DFT results

When Pb5Sn2Se2Te5 [R3m] is calculated with r²SCAN, the m_h* (harmonic average over directions) is 0.121 m₀.